[DFT-PBEsol] ZrN (Fm-3m), randomly placed B atoms on N sites, 12.0 per 100 lattice sites, or 24% of the N sites: typical distance from B to the nearest B = 3.28 Å, typical distance from B to the nearest N = 3.24 Å, typical distance from B to the nearest Zr = 2.31 Å, typical distance from N to the nearest N = 3.21 Å, typical distance from N to the nearest Zr = 2.28 Å, typical distance from Zr to the nearest Zr = 3.22 Å